β-Si<sub>3</sub>N<sub>4</sub>(0001) with NH<sub>2</sub> and NH coverages of 6.0 and 6.0 nm⁻², etch step (*N)2(*NH)SiF + HF(g) → (*N)2SiF2···*NH2 (HF adding across the Si-N back bond (to *NH); biaxially strained by +2%), supercell cross-section 1.56 nm² by HSE06-D3(BJ)//r²SCAN+rVV10 with a ωB97M-V cluster correction (remark: not checked against measurements) → pre-reaction adsorption energy (negative = favorable) -0.46 eV, E(product) − E(separated reactants) 0.20 eV